| compound | symmetry | case | expt. | functional | onset energy of strong light absorption (abs. coeff. 10/μm) [eV] | power reflection coefficient at 589 nm [%] | n at 589 nm | imaginary part of the refractive index at 589 nm | n at 193 nm | imaginary part of the refractive index at 193 nm |
|---|---|---|---|---|---|---|---|---|---|---|
| GeSeS | P-4m2 | (2,2) superlattice | - | r2SCAN+D3(BJ) | 3.235 | 24.12 | 2.914 | 0.206 | 2.246 | 1.826 |
| Ca2PN3 | Cmc2_1 | - | - | RS-DDH | 5.039 | 11.60 | 2.033 | 0.000 | 2.396 | 0.589 |
| KInO2 | P6_3/mmc | - | - | MGGAC | 4.295 | 9.353 | 1.881 | 0.000 | 2.099 | 0.430 |
| LaGaSe2 | Pmn2_1 | - | - | MS-PBEl | 2.074 | 42.21 | 4.641 | 0.550 | 1.395 | 2.347 |
| Al2SbAs | Cmmm | (3,3) superlattice | - | EV93 | 2.567 | 33.11 | 3.707 | 0.117 | 0.964 | 2.423 |
| PbSe2 | Pnnm | - | - | r2SCANh | 1.402 | 28.91 | 3.093 | 0.808 | 1.610 | 2.026 |
| RbKCu2C4 | P-4m2 | 1 + 1 superlattice | - | GGA-PBEsol | 2.233 | 21.09 | 2.684 | 0.185 | 1.552 | 0.605 |
| Ba2CPNBr2 | Cm | - | - | DD-RSH-CAM | 4.723 | 9.888 | 1.917 | 0.000 | 1.805 | 0.489 |
| AlSb | P4_2/mnm | - | AlSb (F-43m): refractive index = 3.4 (approximate) | HSE | 2.756 | 30.82 | 3.496 | 0.035 | 1.001 | 2.608 |
| Ga2VPO8 | P-4 | (2,2) superlattice | - | r²SCAN | 4.160 | 7.411 | 1.748 | 0.000 | 1.677 | 0.612 |
| K6OS2 | P-3m1 | - | - | HSE | 4.049 | 9.067 | 1.862 | 0.000 | 2.370 | 1.026 |
| ZrCuSiAs-type LaZnAsO | - | - | - | TASK | 3.251 | 24.87 | 2.990 | 0.002 | 1.829 | 2.097 |